- Pd(001) on CaTiO3(001) (orthorhombic perovskite structure): r2SCAN+rVV10 interface distance d$_{int}$ 1.94 Å
- In(101) bonded to Na$_{2}$O(111) (antifluorite structure): r2SCAN+rVV10 interface distance d$_{int}$ 2.60 Å
- Os(0001) on YF3(001) (β-YF3 structure): r2SCAN+rVV10 interface distance d$_{int}$ 2.17 Å
- Ag(001) bonded to HfO$_{2}$(110) (polar orthorhombic hafnia structure): r2SCAN+rVV10 interface distance d$_{int}$ 2.27 Å
- Ni(111) on In2O3(01−12) (corundum structure): r2SCAN+rVV10 interface distance d$_{int}$ 1.32 Å
- Pt(111) bonded to MgGa$_{2}$O$_{4}$(001) (spinel structure): r2SCAN+rVV10 interface distance d$_{int}$ 2.29 Å
- Fe(110) bonded to TiSi-ended Ti$_{5}$Si$_{3}$(0001) (Mn5Si3 structure): r2SCAN+rVV10 interface distance d$_{int}$ 1.79 Å
- CuZn(110) bonded to LaGaO$_{3}$(100) (orthorhombic perovskite structure): r2SCAN+rVV10 interface distance d$_{int}$ 2.43 Å
- Ir(111) bonded to S-ended Ti$_{2}$SC(0001) (211 MAX structure): r2SCAN+rVV10 interface distance d$_{int}$ 2.10 Å
- Pd(001) bonded to ZrSi(111) (FeB structure): r2SCAN+rVV10 interface distance d$_{int}$ 0.88 Å
- Ni(111) bonded to VB(101) (CrB structure): r2SCAN+rVV10 interface distance d$_{int}$ 1.44 Å
- CuAu(101) on LaInO3(010) (orthorhombic perovskite structure): r2SCAN+rVV10 interface distance d$_{int}$ 1.79 Å
- Ir(111) bonded to MoSi$_{2}$(101) (molybdenum disilicide structure): r2SCAN+rVV10 interface distance d$_{int}$ 1.81 Å
- W(110) bonded to SrO-ended SrTiO$_{3}$(001) (cubic perovskite structure): r2SCAN+rVV10 (remark: the interface didn't stay intact) interface distance d$_{int}$ 2.33 Å
- Au(111) bonded to AlN(10$\bar{1}$0) (wurtzite structure): r2SCAN+rVV10 interface distance d$_{int}$ 2.18 Å
- Co(0001) on LiF(001) (rock salt structure): r2SCAN+rVV10 interface distance d$_{int}$ 2.78 Å
- Pb(111) bonded to Zr-ended CaZrO$_{3}$(010) (orthorhombic perovskite structure): r2SCAN+rVV10 interface distance d$_{int}$ 2.64 Å
- Ni(001) bonded to PtSi(111) (MnP structure): r2SCAN+rVV10 interface distance d$_{int}$ 1.70 Å
- CuPd(110) bonded to N-ended Ta$_{2}$N(11$\bar{2}$1) (ε-Fe2N structure): r2SCAN+rVV10 interface distance d$_{int}$ 1.51 Å
- Pd(111) bonded to Zr-ended SrZrO$_{3}$(101) (orthorhombic perovskite structure): r2SCAN+rVV10 interface distance d$_{int}$ 2.14 Å
- Ni(001) bonded to TaN(001) (rock salt structure): r2SCAN+rVV10 interface distance d$_{int}$ 2.01 Å
- RuAl(110) bonded to Ta-ended TaN(0001) (ε-TaN structure): r2SCAN+rVV10 interface distance d$_{int}$ 2.14 Å
- Ru(0001) bonded to HfO$_{2}$(110) (polar orthorhombic hafnia structure): r2SCAN+rVV10 interface distance d$_{int}$ 2.08 Å
- Sb(0001) on Mo2C(101) (ζ-Fe2N structure): r2SCAN+rVV10 interface distance d$_{int}$ 1.99 Å